Ti<sub>4</sub>W(010) surface [P2<sub>1</sub>/m], 9.1 Å thick film by r2SCAN+SOC → near-Fermi-level density of states (DOS, window half-width ≈ 0.2 eV) 1.414 states/eV per atom
Mn<sub>2</sub>IrAl(110) surface [F-43m], 6.2 Å thick film by PBEsol → near-Fermi-level density of states (DOS, window half-width ≈ 0.2 eV) 1.095 states/eV per atom, spin polarization ratio near the Fermi energy 5.67 %, maximum spin magnetic moment on a single atom 3.409 μB
YCuSb<sub>2</sub>(100) surface [P4/nmm], 4.3 Å thick film by TASK → near-Fermi-level density of states (DOS, window half-width ≈ 0.2 eV) 0.076 states/eV per atom
MgYAuCu(110) surface [F-43m], 7.1 Å thick film by r2SCAN (remark: doubtful) → near-Fermi-level density of states (DOS, window half-width ≈ 0.2 eV) 0.492 states/eV per atom
CuClI [P-1] by PBEsol → near-Fermi-level density of states (DOS, window half-width ≈ 0.2 eV) 0.542 states/eV per atom, Hill shear modulus 8.88 GPa, E<sub>VRH</sub> 22.86 GPa, ν<sub>H</sub> 0.287, longitudinal acoustic velocity (polycrystalline average) 2.467 km/s, transverse acoustic velocity v<sub>T</sub> in polycrystalline form 1.349 km/s
Sc<sub>4</sub>HfRu(110) surface [P4/mmm], 6.8 Å thick film by HSE06 → near-Fermi-level density of states (DOS, window half-width ≈ 0.2 eV) 1.088 states/eV per atom
ScNi2Zn [P4/mmm] by LDA → near-Fermi-level density of states (DOS, window half-width ≈ 0.2 eV) 0.448 states/eV per atom
TaPd<sub>2</sub>, film with its surfaces parallel to the (001) planes, approx. thickness 12 Å, Ag instead of the outermost Pd by r2SCAN → near-Fermi-level density of states (DOS, window half-width ≈ 0.2 eV) 0.996 states/eV per atom
TaMoSi(001) surface [Pnma], 8.0 Å thick film by PBEsol → near-Fermi-level density of states (DOS, window half-width ≈ 0.2 eV) 0.776 states/eV per atom
Ta3WC3 [R3m], (11-20) surface, 7.7 Å film by HISS → near-Fermi-level density of states (DOS, window half-width ≈ 0.2 eV) 0.314 states/eV per atom
C40 VSi<sub>2</sub> by r2SCAN → near-Fermi-level density of states (DOS, window half-width ≈ 0.2 eV) 0.545 states/eV per atom
B2 FeSi(110) surface, 9.7 Å thick film by WC → near-Fermi-level density of states (DOS, window half-width ≈ 0.2 eV) 0.519 states/eV per atom
TiTaAl(10-10) surface [P6<sub>3</sub>/mmc], 3.9 Å thick film by PBEsol → near-Fermi-level density of states (DOS, window half-width ≈ 0.2 eV) 1.291 states/eV per atom
Sc2Ir3Zn [P-3m1], (11-20) surface, 13.3 Å film by PBEsol → near-Fermi-level density of states (DOS, window half-width ≈ 0.2 eV) 0.538 states/eV per atom
La2RuPd [Fm-3m], (110) surface, 5.0 Å film by r2SCAN+SOC → near-Fermi-level density of states (DOS, window half-width ≈ 0.2 eV) 0.629 states/eV per atom
Hf<sub>6</sub>NiSe<sub>2</sub>(10-10) surface [P-62m], 19.0 Å thick film by HSE06 → near-Fermi-level density of states (DOS, window half-width ≈ 0.2 eV) 0.528 states/eV per atom